DFT results

[PBEsol+DMFT] MgMnAu2 (P4/mmm), Ag substituting for Mg, 1 in 8: largest persistent d-electron local moment in the paramagnet = 3.799 μB, largest instantaneous d-shell moment m_inst = 3.885 μB
[SevenNet-0 (machine-learned potential)] Au₂Cu (I4/mmm): atomic volume = 16 Å³ per atom
[HSE06] B4PAsBiSb (Pm): ΔH_f = 0.3 eV/atom
[PBEsol] LaY₄Au₅, film, in (110) orientation,, approximately 10 Å thick, with Cu on the outermost Au sites: density of states within about 0.2 eV of the Fermi energy = 0.930 states/eV per atom
[HISS] Ca3Y (P4/nmm), (101) surface, 11.1 Å film: density of states within about 0.2 eV of the Fermi energy = 1.032 states/eV per atom
[SevenNet-0 (machine-learned potential)] LaBi₂O₄I (P4/mmm), neutral I on the Bi site, supercell size: 32 atoms, reference: pure elements: E_form = 2.8 eV
[rVV10] Hf2TiS2Se4 (C2/m): ΔH_f = -1.3 eV/atom
[optB88-vdW] LaPt3Au (Imm2) (remark: doubtful: it includes the strain energy of another functional's geometry): formation energy referenced to the I4/mmm phases of LaAu₄ and LaPt₄ = 4.535 meV per atom
[HSE06] Fe3Ge (Pm-3m), Li substituting for Fe, 1 in 24: density of states within about 0.4 eV of the Fermi energy = 0.319 states/eV per atom, spin polarisation near the Fermi level = -36.05 %, total spin moment per cell = 65.47 μB, highest spin moment of any atom = 3.066 μB
[r2SCAN] G-phase MnAl₁₂, Nb at the Mn position, substituted fraction x = 1/4: substitution energy = -0.1 eV
[HSE06] InSn₃, film, in (0001) orientation,, approximately 11 Å thick, with Pb on the outermost In sites (remark: doubtful: this k-mesh is coarse for a metal): WF = 4.0 eV
[r2SCAN] Sc6ZrS8 (Fm-3m), neutral Zr-on-Sc antisite, 30-atom cell, from the pure elements: E_form = 1.0 eV
[TM] LaAuS₂ (Pbcm): calculated widest band gap in the vicinity of the Fermi level = 1.356 eV, calculated HOMO-LUMO energy gap ΔE_HL = 1.356 eV
[r2SCAN+rVV10] Y6Co2Zn (Immm), Mn substituting for Co (9-fold site), 1 in 8 (remark: doubtful: it includes the strain energy of another functional's geometry): substitution energy = 0.1 eV
[r2SCAN] ordered LaNiGe₀.₅Si₀.₅ (P6̄m2): density of states within about 0.2 eV of the Fermi energy = 0.916 states/eV per atom
[r2SCAN] Sc₄RuZnGa₂(101̄0) slab (R3̄m), 6.7 Å thick film: WF = 3.5 eV